First-principles data

Compound & System & Functional & Remark & Quadrupole coupling C_Q of ⁷¹Ga [MHz] \\
\hline
reduced-density amorphous InGaZnO₄ (ρ = 5.24 g cm⁻³) & Ga atom (bonded to 4 O; 2.76 Å from the defect) at an O vacancy (charge +2; the missing O was bonded to 2 Ga and 1 Zn; nearest metals Zn at 1.7 Å, Ga at 2.6 Å, Ga at 2.8 Å, Ga at 3.6 Å and Ga at 3.7 Å) & HSE06 on r2SCAN geometries & such values missed their lab check; a learned potential made the glass; includes a lasting rearrangement of the glass & 16.9 \\